First-principles data

Ba4Au2O (barium gold oxide) (I4/mmm)
functional: r²SCAN
lattice constant a: 5.278 Å
lattice constant c: 16.85 Å
density: 6.785 g/cm³
mean distance to the nearest neighbour: 2.910 Å
mean distance from Ba to its 2 nearest neighbours: 2.876 Å

InAuCuBi intermetallic (P3m1), V_Cu^× defect, vs. pure elements, 36 atoms/cell
functional: r2SCAN-L
remark: doubtful: it includes the strain energy of another functional's geometry
formation energy: -0.06 eV

Ti3SiO8 (P2/m), V_O^× defect (site 2 of 4), vs. pure elements, 48 atoms/cell
functional: r2SCAN+D3(BJ)
formation energy: 5.36 eV

Ag4Cu (Pmmm), (110) surface, 6.8 Å film
functional: HSE
remark: doubtful
density of states within about 0.2 eV of the Fermi level: 0.294 states/eV per atom

HgMg3Te4 (mercury magnesium telluride) (Pmm2)
functional: PET-OMat-S (machine-learned potential)
shear modulus (Hill average): 10.67 GPa
Young's modulus (Hill average): 28.95 GPa
highest zone-centre vibration of the computed cell: 262.8 cm⁻¹
Poisson's ratio (Hill average): 0.357
longitudinal speed of sound in a polycrystal: 3.216 km/s
transverse speed of sound in a polycrystal: 1.517 km/s

Pt7Ag (Fm-3m), neutral H interstitial, 32-atom cell
functional: r2SCAN+SOC
density of states within about 0.4 eV of the Fermi level: 1.025 states/eV per atom

In4GaAlAs6 (indium gallium aluminum arsenide) (C222), Pb_In defect (site 1 of 2), substitution level 1/8
functional: GGA-PBEsol
remark: doubtful: it relaxed to a cell whose proportions differ from the given one's by over 8%
computed gap between filled and empty levels: 0.000 eV

scheelite LuPO4, (001) face, thickness t = 8.2 Å
functional: WC
ionization energy: 7.17 eV

Al2PAs, (110) film, about 8 Å thick, with Sb for the outermost As
functional: GGA-PBEsol
electron affinity: 4.37 eV

SrAuP (strontium gold phosphide) (P2_13), (110) face, thickness t = 9.3 Å
functional: HSE
electron affinity: 1.72 eV

SrCa3Pd4Cu2Ge6 (Cm)
functional: r2SCAN+D3(BJ)
density of states within about 0.4 eV of the Fermi level: 0.507 states/eV per atom

VBr2I (Cmcm), Se_Br defect, substitution level 1/16
functional: r2SCAN+D3(BJ)
mean distance from the doped site to its 2 nearest neighbours: 2.378 Å

VWRu (P4/nmm)
functional: PET-OMat-S (machine-learned potential)
lowest optical phonon at the zone centre (negative if imaginary): 86.56 cm⁻¹

TaNbNi2Si2 (tantalum niobium nickel silicide) (Pmn2_1)
functional: r²SCAN
mean distance from Ta to its 11 nearest neighbours: 2.743 Å

BeCdZn2S4 (beryllium cadmium zinc sulfide) (Cm), Cl_S defect (site 1 of 8), substitution level 1/16
functional: r²SCAN
remark: doubtful: the moment doesn't fit the electron count, so bands are partly filled on this k-mesh
computed widest gap near the Fermi level: 1.266 eV
computed gap between filled and empty levels: 0.000 eV

InB4P5 (Imm2), Cd_In defect, substitution level 1/5
functional: HSE
density of states within about 0.4 eV of the Fermi level: 0.077 states/eV per atom

Ti3TaGa2C2 (titanium tantalum gallium carbide) (P3m1)
functional: PET-OMat-S (machine-learned potential)
formation energy: -0.75 eV per atom

GaAlAsSb (Pmc2_1), (010) face, thickness t = 7.2 Å
functional: WC
remark: doubtful: it includes the strain energy of another functional's geometry
surface energy: 0.51 J/m²

Ni5Al intermetallic (Pmmn), (010) face, thickness t = 11.1 Å
functional: DFT-LDA
remark: doubtful: it includes the strain energy of another functional's geometry
surface energy: 3.37 J/m²

BaZn2Sb2 (barium zinc antimonide) (P4/nmm), (100) face, thickness t = 10.1 Å
functional: DFT-LDA
remark: doubtful: it includes the strain energy of another functional's geometry
surface energy: 0.62 J/m²

MnIr2Co (P4/mmm), V substituting for Mn, 1 in 8
functional: r²SCAN
remark: doubtful
largest spin moment on one atom: 3.594 μB

TiNb2Mo6 intermetallic (P-1), (001) face, thickness t = 15.1 Å
functional: HSE
remark: doubtful: it includes the strain energy of another functional's geometry
surface energy: 3.20 J/m²

YbAl2Ge2 (ytterbium aluminum germanide), film, in (0001) orientation,, around 14 angstroms thick, outermost aluminum swapped out for gallium
functional: GGA-PBEsol
mean distance to the nearest neighbour: 2.574 Å
height between the outermost atoms: 11.28 Å
distance from a replaced site to the nearest atom of the rest of the film: 2.440 Å

Y2NiIn (P4/mmm)
functional: GGA-PBEsol
remark: doubtful
mean Fermi velocity: 4.093 10⁵ m/s

EuAu2Ge2 (europium gold germanide) (I4/mmm), (100) face, thickness t = 4.4 Å
functional: r²SCAN
density of states within about 0.2 eV of the Fermi level: 1.009 states/eV per atom
spin polarisation near the Fermi level: 45.81 %
largest spin moment on one atom: 6.546 μB

CaCuAl (I4/mmm)
functional: optB86b-vdW
remark: doubtful: it includes the strain energy of another functional's geometry
formation energy: -0.27 eV per atom

Lu8O8H7F (R3m)
functional: HSE
hole mass (harmonic mean over directions): 1.105 m_e
energy of mixing from LuOF and LuOH in the R-3m structure: 4.316 meV/atom

TiWNiCu (P4mm), Pt substituting for Cu, 1 in 8
functional: r²SCAN
remark: doubtful
net spin moment of the cell: 6.43 μB

In8Sn3 intermetallic (C2/m)
functional: GGA-PBEsol
density of states within about 0.4 eV of the Fermi level: 0.453 states/eV per atom

V3W2Al intermetallic (P4/mmm), (110) face, thickness t = 8.8 Å
functional: r²SCAN
work function: 4.91 eV

TiCo2Pt intermetallic (P4_2/mmc), V_Co^× defect (site 2 of 2), vs. pure elements, 32 atoms/cell
functional: r²SCAN
remark: doubtful
formation energy: 1.65 eV

WRu3Ge4 (tungsten ruthenium germanide) (R3), V_Ru^× defect, 32 atoms/cell
functional: r²SCAN
density of states within about 0.4 eV of the Fermi level: 0.561 states/eV per atom